Computed values

When interfacial selenium impurity on silicon lattice sites, NiSi₂(110) on Si(110) (at a coverage of 1.59 × 10¹⁴ atoms cm⁻²) is calculated with HSE06 (remark: an idealized interface; the same calculation in r2SCAN failed its lab check), the solute segregation energy ΔE_seg referenced to a bulk-like site in Si is -1.37 eV, the interface segregation energy with respect to a bulk-like site in NiSi₂ is -1.17 eV, the ΔE for impurity transfer (bulk Si → bulk NiSi₂) is -0.21 eV and the ΔSBH for electrons (doped − undoped) is -0.13 eV.
We ran HSE06 on La in place of Ti at the interface of C54-TiSi2(010) on Si(001) (1.35×10¹⁴ per cm²) (remark: the contact is strongly strained; a lone dopant may differ; an idealized interface; the same calculation in r2SCAN failed its lab check) and found that its impurity segregation energy at the interface with respect to bulk TiSi₂ (C54) is -3.59 eV.